First-principles data

## CaAgGa₄ intermetallic (space group C2/m, #12), (110)-oriented surface, film thickness 15.3 Å
PBEsol results
surface energy γ: 0.8 J m-2

## scandium nickel aluminum nitride (ScNiAlN) (space group P4/nmm, #129), (101)-oriented surface, film thickness 9.4 Å
PBEsol results
surface energy γ: 1.6 J m-2

## zirconium niobium nitride (ZrNbN) (space group P4/nmm, #129)
r²SCAN+rVV10 results
atomic volume: 14 Å3/atom

## CaCo₂BP (space group I4mm, #107)
HSE06 results
remark: doubtful: it includes the strain energy of another functional's geometry
formation energy per atom: -0.4 eV atom⁻¹